First-principles data

zinc telluride (F-43m), stretched along [100], otherwise unconstrained by r2SCAN => distance between the Zn-Te neighbours that the load stretches most (at 27.5% tensile strain) 2.817 Å